We ran DFT (PBEsol) on the (100) surface of Fe2ZnAl in I-4m2 (3.6 Å film) and found that its γ_surf is 1.79 J/m2.

When SrYAuSe3 in Cmcm is calculated with DD-r2SCANH+SOC, the calculated largest eigenvalue gap in the neighborhood of the Fermi level is 2.242 eV and the calculated E_gap (HOMO-LUMO) is 2.242 eV.

We ran r2SCAN+rVV10 on a neutral Mo vacancy (next to 4 S and 2 Te) in Mo2S3Te in C2/m (24-atom cell) and found that its average outward displacement of the defect's nearest neighbors is -0.007 Å and its maximum host-atom displacement is 0.490 Å.

We ran r2SCAN+rVV10 on Ni6ZnGa8 in R-3 and found that its density of states N(E) averaged over approximately EF ± 0.4 eV is 0.316 states/eV per atom.

We ran DD-PBE0 on Y6IrO12 in R-3 and found that its calculated largest eigenvalue gap in the neighborhood of the Fermi level is 2.812 eV, its calculated E_gap (HOMO-LUMO) is 2.210 eV and its largest local magnetic moment (spin contribution) is 1.452 μ_B.

When a Fe atom occupying a vanadium lattice site (Fe_V) in TiV2Si6 in C222 (1 in every 8 substituted) is calculated with DFT (PBEsol), the substitution energy E_sub is 1.00 eV.

We ran r2SCAN+SOC on an Al atom occupying an In lattice site (AlIn) (site 1 of 2) in Sc12TiIn3 in P4/mmm (1 in every 6 substituted) and found that its substitution energy E_sub is 0.27 eV.

We ran AM05 on the (010) surface of Mg2AgInS4 in Cm (6.1 Å film) and found that its calculated smallest valence-to-conduction band gap at the same k-point is 1.212 eV.

We ran DFT (PBEsol) on a neutral vacancy on the O sublattice (VO) in Sc6Ga2O in Fm-3m (pure-element reservoirs, 36-atom supercell) and found that its defect formation energy is 6.38 eV.

We ran SCAN+rVV10 on a Lu atom occupying a Mo lattice site (LuMo) in MoP in P3m1 (1 in every 18 substituted) (remark: doubtful: it includes the strain energy of another functional's geometry) and found that its substitution energy E_sub is -0.24 eV.

We ran BEEF-vdW on the (100) surface of Mg2ZnN2 in C2/m (4.6 Å film) (remark: doubtful: it includes the strain energy of another functional's geometry) and found that its γ_surf is 1.40 J/m2.

When the (100) surface of VPt2Pd6 in Fmmm (7.7 Å film) is calculated with MS-PBEl, the work function φ is 4.82 eV.

We ran r2SCAN meta-GGA on Pt4Ni3PdAu4Ga4 in I4mm and found that its mass density is 15.23 g cm⁻³, its average nearest-neighbor distance is 2.566 Å, its unit-cell parameter a is 5.769 Å, its c lattice constant is 13.95 Å, its average bond length from Pd to its 13 closest atoms is 2.751 Å and its average bond length from Ni to its 13 closest atoms is 2.727 Å.

When a Pd atom occupying an Al lattice site (PdAl) in Mn2AlB2 MAB phase (1 in every 5 substituted) is calculated with r2SCAN meta-GGA (remark: doubtful), the density of states N(E) averaged over approximately EF ± 0.4 eV is 0.452 states/eV per atom, the spin polarisation in the vicinity of the Fermi level is -14.25 %, the net spin magnetization integrated over the cell is 16.96 μ_B and the largest local magnetic moment (spin contribution) is 2.774 μ_B.

We ran r2SCAN+rVV10 on Li substituting for Al in AgAlTe2 in I-42d (1 in 8) and found that its substitution energy E_sub is 0.89 eV.

When neutral Zn on the W site (ZnW) in WRu2Zn in Fm-3m (32 atoms per supercell) is calculated with r2SCAN meta-GGA, the density of states N(E) averaged over approximately EF ± 0.4 eV is 0.357 states/eV per atom.

We ran r2SCAN+rVV10 on a Ga atom occupying a Sn lattice site (GaSn) (site 1 of 3) in Sn3GeSi6 in Cm (1 in every 9 substituted) (remark: doubtful: it includes the strain energy of another functional's geometry) and found that its substitution energy E_sub is -0.07 eV.

We ran SG4 on the AgAlO2 (10-10) surface in P63/mmc (10.0 Å thick film) (remark: doubtful: it includes the strain energy of another functional's geometry) and found that its γ_surf is 0.98 J/m2.

We ran PET-OMat-S (machine-learned potential) on CoPtF6 in P-31c and found that its C44 is 39.53 GPa and its ν_VRH is 0.255.

When Zn substituting for Al (site 2 of 2) in Ag3CuAl2 in P3m1 (1 in 8) is calculated with HSE06 hybrid DFT, the substitution energy E_sub is -0.09 eV.

We ran SevenNet-0 (machine-learned potential) on a Nb atom occupying a Mo lattice site (NbMo) in D019 MoCo3 (1 in every 6 substituted) and found that its substitution energy E_sub is 0.00 eV.

When Y2Pt4Ga3Si in P-4m2 is calculated with rMS-RPBEl, the density of states N(E) averaged over approximately EF ± 0.4 eV is 0.428 states/eV per atom.

We ran HSE12s on the (100) surface of TiGeO4 in C2/m (14.0 Å film) and found that its calculated smallest valence-to-conduction band gap at the same k-point is 4.228 eV.

We ran DFT (PBEsol) on ErV2Ga4 in I4/mmm and found that its formation energy is -0.43 eV atom⁻¹.